When the aqueous equilibrium [Sc(H2O)7]³⁺ + C2H4O7P2⁴⁻ ⇌ [Sc(C2H5O7P2)(OH)(H2O)3]⁻ + 3 H2O (ligand, in any protonation state: 1-hydroxyethane-1,1-diphosphonate) is calculated with PBE0-D3(BJ)/SMD//B3LYP-D4 with 12 explicit outer waters (remark: the same calculation in ωB97M-V/SMD missed its lab check; the method's mean absolute error on like measurements is 2.2 log units), the log10 of the stability constant at 25 °C is 26.4.

When the monocation [Fe(C2H3O2)(OH)(H2O)4]⁺ in water solution (octahedral, sextet, ligand bound by 1 carboxyl O; ligand, in any protonation state: acetate) is calculated with B3LYP-D4/C-PCM with 12 explicit outer waters, the mean coordination bond length ⟨Fe–O(carboxyl)⟩ is 2.123 Å, the average iron–hydroxide bond distance is 1.894 Å, the d_avg(Fe–OH₂) is 2.077 Å, the number of H-bonds donated to outer-shell waters is 8 and the number of H-bonds accepted by the solute from the outer waters is 4.

We ran rev-vdW-DF2 on amidinate ligand transfer to the Cu(111) surface (AlH(Me-amd)* → AlH* + Me-amd*) (Me-amd: N,N'-dimethylacetamidinate) (remark: this method missed its lab check; DFT didn't follow the whole path) and found that its ETS − EIS, with the adsorbed reactant as initial state is 1.19 eV.

When O-vacancy defect in amorphous InGaZnO4 (sample #7 (168 atoms), Fermi level at the CBM, relative to ½O2) is calculated with DD-PBE0 (remark: a learned potential made the glass; not checked against measurements), the min. E_f over sites (charge state +2) is 2.65 eV and the min. E_f over sites (charge state 0) is 2.50 eV.

We ran HSE06 hybrid DFT on oxygen vacancy with 2 incorporated hydrogen atoms near the interface of amorphous Al2O3 on amorphous InGaZn4O7 (d_int = 0.2 Å (in a-Al2O3, from interface #1)) (remark: one site in one model) and found that its net spin magnetic moment in charge state 0 is 0.00 μ_B.

We ran transition-state theory on r2SCAN+rVV10 on one H2O molecule in a-Ta2O5 (at the bottleneck in one periodic cell, closest contact 1.45 Å between H of the gas and O of the glass, opening centred 1.58 Å from the nearest atom of the undisturbed structure) (remark: not checked against measurements; a learned potential made the glass; bonds of the glass change; for the intact gas, which may also react with the glass; the gas reacts beyond the saddle; one of the path's saddles is unconfirmed, so the barrier may be too low; a lower path may be missing; uncertain by an order of magnitude or more; a real film may be far more permeable) and found that its decimal logarithm of the permeability P (mol m⁻¹ s⁻¹ Pa⁻¹) of that simulation cell in the dilute-gas limit at 200 °C is -33.0 and its decimal logarithm of the permeability P (mol m⁻¹ s⁻¹ Pa⁻¹) of that simulation cell in the dilute-gas limit at 400 °C is -28.0.

We ran ωB97X-D3(BJ) on gaseous SnH2(NHMe2)⁻ (doublet, in loosely held pieces, anion of: (dimethylamine)dihydridotin) and found that its q_Hirshfeld(Sn) is -0.50 e and its Hirshfeld atomic spin population of tin is 0.93.

We ran ωB97M-V//ωB97X-D3(BJ) on gaseous Al(OMe) (name: methoxoaluminium) (remark: not checked against measurements) and found that its VIE is 8.96 eV and its adiabatic ionization potential is 8.84 eV.